Calculated properties

Compound & Space group & System & Method & Remark & Result \\
\hline
clean Rh(111) & - & Si atom (bonded to O and 3 C) of intact adsorbed SiMe3(OH), surface coverage 1.01 nm⁻² & r2SCAN on r2SCAN+rVV10 geometries & - & ground-state Bader charge of Si 2.89 e \\
MoOF₄ on CH₃-precovered Mo(110) (7.1 CH₃/nm²) & - & periodic surface cell of 1.12 square nanometres & r2SCAN+rVV10//rev-vdW-DF2 & the same calculation in rev-vdW-DF2 missed its lab check on clean surfaces; the layer rearranges into a higher form than its reference, and a lower one may exist; it may split as it lands & change in E_ads with respect to the pristine surface (positive = less strongly bound) 1.70 eV \\
hydroxylated (010) face of beta-Ga₂O₃ bearing 5.8 terminal and 5.8 bridging OH groups per square nanometer & - & O atom (in CH3O3S; bonded to S, and to Ga of the surface) of the adsorbed product of the step OH* + MeSO3H → O3SMe* + H2O, surface coverage 0.73 nm⁻² & PBEsol ΔSCF on r2SCAN+rVV10 geometries & its lab check passed, but had no case like this; the product may have lower forms & O 1s binding energy (referenced to the vacuum level of the adsorbate-free surface, calibrated to one measured line) 537.27 eV; ΔBE(O 1s) vs. the substrate peak 1.49 eV \\
single Fe adatom at a close-packed step of Au(100) & - & - & transition-state theory on RPBE with r2SCAN+rVV10's prefactor & the same calculation in r2SCAN+rVV10 missed its lab check on barriers & hop frequency per pathway on the terrace at 25 °C 0.0032 s⁻¹; hop frequency per pathway on the terrace at 100 °C 3.6 s⁻¹; hop frequency per pathway on the terrace at 250 °C 11000 s⁻¹; hop frequency per pathway on the terrace at 400 °C 930000 s⁻¹ \\
a-Si:H with 10 at.% H (H₁₂Si₁₀₈ model) & - & reaction Si-H + NH3 → Si-NH2 + H2 of one molecule with one Si-H bond, at a 1.5 Å bond chosen as representative, where the Si under attack has one H neighbor at 1.50 Å and three Si at 2.30, 2.32 and 2.32 Å, and the leaving H is bound to 1 Si & PBE0-D3(BJ) on r2SCAN+rVV10 geometries & barely checked against measurements; a learned potential made the glass; other bonds change too; probably about 0.2 eV too low, to judge by coupled cluster on molecules; the highest of 2 saddles; includes the molecule's move from another atom, where it may react more easily & transition-state energy above the molecule's lowest state beside the bond 1.60 eV \\
gaseous Ru(PhEt)(cod) & - & name: (1,5-cyclooctadiene)(ethylbenzene)ruthenium & G0W0@ωB97X-D3(BJ)//ωB97X-D3(BJ) & not checked against measurements & negative of the energy of occupied level 31 relative to vacuum, counted from the highest, degenerate levels grouped 25.0 eV; negative of the energy of occupied level 32 relative to vacuum, counted from the highest, degenerate levels grouped 26.8 eV \\
reaction Ru(chd)(CO)3* → Ru(CO)3* + chd* on Ru(10-15) precovered with 5.9 CO per nm² & - & 1.69 nm² cell, chd: 1,3-cyclohexadiene & rev-vdW-DF2 & this method missed its lab check on clean surfaces' barriers; the barrier may be far too high, as the path may not begin at the reactant's lowest pose; any barrier to entering the layer is left out; DFT didn't follow the whole path & apparent activation barrier, referenced to the gas-phase reactant -2.63 eV \\
cassiterite (tin dioxide) & - & vanadium dopant on a Sn site, net magnetization 1 μB (q = +2), 0 μB (q = +1) & DD-r2SCAN & such values missed their lab check & photon energy of vertical emission on electron capture at charge +2, if radiative 1.79 eV; vertical optical ionization energy, hole to the valence band, initial charge state +2 2.19 eV \\
wurtzite aluminum nitride & P6₃mc & Si dopant on an Al site next to an O dopant on a N site, charge -1, spin 1/2, about Cs symmetry, nucleus: Al with 1 O at 1.82 Å and 3 N at 1.90 to 1.98 Å, 2.87 Å from the atom with the most spin, mean of 2 alike & r2SCAN on HSE06 geometries & the isotropic part lacks core polarization & a_iso(²⁷Al) 83.7 MHz; ²⁷Al anisotropic hyperfine constant b (A∥ = a + 2b) 10.9 MHz \\
rutile titanium dioxide & - & Tc dopant on a Ti site, +2 charge state, S = 1/2, symmetry close to C2 & r2SCAN on HSE06 geometries & - & total spin population on the O atoms 0.15 electrons; total spin population on the Tc atoms 0.77 electrons; total spin population on the Ti atoms 0.08 electrons \\
As₂Se₃ (amorphous) & - & reaction Se-Se + H2 → Se-H + H-Se of one molecule with one Se-Se bond, typical single bond, r = 2.37 Å, attacked Se (1 Se, 1 As), leaving Se (1 Se, 1 As, 101° to the bond) & r2SCAN+rVV10 & this method missed its lab check on reaction energies; a learned potential made the glass & Δ_rE relative to the infinitely separated molecule and glass, negative if exoergic 0.10 eV \\
cubic indium oxide & - & Mo dopant on an In site, C2-symmetric In site, q = +2, 1 unpaired electron(s) & DFT (PBEsol) & - & Mo–O distance to the 2 nearest O neighbors 1.88 angstrom; distance from Mo to each of its 3rd to 4th closest O neighbors 1.94 angstrom; interatomic distance r between Mo and its 5th–6th closest O atoms 2.18 angstrom \\
amorphous In-Zn-O with In:Zn = 1:3 & - & Zn atom (bonded to 4 O; 3.11 Å from the defect) at interstitial H (charge +1; as a hydroxyl; nearest metals Zn at 2.4 Å, Zn at 2.4 Å, Zn at 2.6 Å, In at 2.6 Å and In at 2.9 Å) & LAK on r2SCAN geometries & such values missed their lab check; a learned potential made the glass & C_Q(⁶⁷Zn) 13.0 MHz \\
AlFI(ads) on NiAl(100) with Al termination & - & - & RPBE//rev-vdW-DF2 & the same calculation in rev-vdW-DF2 missed its lab check; some starts fell apart, so it may be short-lived & E_f (vs. Al(s), HF(g), HI(g), H₂(g)) -3.40 eV \\
gas-phase ligand exchange Ti(N(CH3)2)2Cl2 + Si2H6 → TiH(N(CH3)2)Cl2 + CH3N(CH3)SiH2SiH3 & - & - & ωB97M-V//ωB97X-D3(BJ) & not checked against measurements & ΔH_rxn at 298 K 79.3 kJ/mol; ΔG_rxn (100 °C, 1 bar) 67.6 kJ/mol; ΔG_rxn (200 °C, 1 bar) 64.4 kJ/mol; ΔG_rxn (300 °C, 1 bar) 61.3 kJ/mol; ΔG_rxn (400 °C, 1 bar) 58.2 kJ/mol \\
MgZnO₂ (Pmc21) with 6.25% of the Mg sites occupied by Nb (1.3×10²¹ cm⁻³) & - & ordered alloy, neutral dopants in a periodic supercell, undoped r2SCAN lattice parameters, without SOC & LAK on r2SCAN geometries & not checked against measurements & mean energy of the 2nd-lowest spin-majority Nb d-like level in the CB above the VB edge 5.33 eV; lower band edge of the next-to-lowest majority-spin Nb d level inside the conduction band, above E_V 5.11 eV; second-lowest majority-spin Nb d CB-level top, E − E_VBM 6.05 eV; filling of the second-lowest majority-spin Nb d level in the conduction band 0.0 %; share on Nb of the second-lowest majority-spin Nb d level in the conduction band 60 % \\
amorphous Ta₂O₅ with 4.7 OH groups/nm² & - & surface Ta atom (bonded to 5 O, and to N of the adsorbate; 3.8 Å below the adsorbate-free surface's top heavy atom) beside intact adsorbed aniline, surface coverage 0.79 nm⁻² & HSE06 ΔSCF on r2SCAN+rVV10 geometries & its lab check passed, but had no case like this; one small patch, and a learned potential made the glass; the surface is metastable, as it has a lower form; its calibration, in a metal, may not carry over; less sure for a transition metal in a compound & Ta 4f7/2 binding energy (referenced to the vacuum level of the adsorbate-free surface, calibrated to one measured line) 30.85 eV \\
La₂Si₂O₇ (amorphous) & - & reaction La-O + HBr → La-Br + H-O of one molecule with one La-O bond, for cleavage of one typical La–O bond of length 2.52 Å, La center bound to 8 O, departing O bound to 1 Si and 3 La, angles at O of 96°, 113° and 125° to the bond & r2SCAN+rVV10 & this method missed its lab check on reaction energies; a learned potential made the glass; other bonds change too; the search is unsure in glasses with a metal; the molecule falls apart with no barrier; the attacked bond doesn't fully break & Δ_rE relative to the infinitely separated molecule and glass, negative if exoergic 0.62 eV \\
quartz (silica) & P3₂21 & P dopant on a Si site next to a Hf dopant on a Si site, charge 0, spin 1/2, about C1 symmetry, nucleus: P with 4 O at 1.58 to 1.73 Å, part of the defect and with the most spin & DD-PBE0 on HSE06 geometries & this charge is never the stable one; the isotropic part lacks core polarization & ³¹P Fermi contact hyperfine constant 3524 MHz; ³¹P anisotropic hyperfine coupling constant b (A∥ = a + 2b) 156 MHz \\
gaseous MoO2I2 & - & name: diiododioxomolybdenum & binary-encounter-Bethe (BEB) theory on G0W0 levels//ωB97X-D3(BJ) & not checked against measurements & maximum total ionisation cross section by electron impact 17.3 Å²; electron energy at the ionization cross section maximum 67 eV \\
SiH₃CH₃* → SiH₂CH₃* + H* elementary reaction on Si-terminated PtSi ((011) facet, axes b < a < c) with an F precoverage of 7.6 per nm² & - & periodic surface cell of 1.58 square nanometres & RPBE//rev-vdW-DF2 & not checked against measurements; the surface itself rearranges; the layer rearranges into a lower form than its reference; it may split as it lands; an adsorbed state may be short-lived; the layer has a lower arrangement that the search missed; may include a further rebuilding of the surface & ΔE_r (each adsorbed species calculated separately) 0.27 eV \\
diffusion of the pair of substitutional Ru and a vacancy on Al sites along the (112)[1-10] symmetric tilt grain boundary in θ-CuAl2 & - & - & DFT (r2SCAN) & not checked against measurements; the defect's lowest form includes an antisite, and might come apart; a path might leave an antisite behind; a lower path may exist & migration barrier along [1-10] 2.55 eV; migration barrier along [11-1] 2.55 eV; migration barrier along the easiest direction, referenced to bulk 1.37 eV; migration barrier in the easiest direction minus the bulk's, plus the segregation energy -1.19 eV \\
amorphous 1:1:4 indium-gallium-zinc oxide & - & mean spectrum of 8 random O atoms, quenched sample no. 6, free of defects, convolved with a 1 eV broadening function, energies calibrated on the observed peak of ZnO & r2SCAN with half a core hole & not checked against measurements; a learned potential made the glass & σ_abs at the only O K-edge peak 1.04 Mb \\
antipolar orthorhombic (Pbca) Hf0.5Zr0.5O2 with Sr on 6.25% of the cation sites and compensating vacancies on 3.12% of the O sites & - & clamped to the polar phase's (001) plane at 0% biaxial strain, in its own lowest orientation, one quasi-random Hf15Zr15Sr2O62 cell & DFT (LDA) & not checked against measurements & shortest lattice parameter of the pseudocubic cell 5.002 angstrom; length of the middle pseudocubic axis 5.052 angstrom; max(a_pc, b_pc, c_pc) 5.219 angstrom \\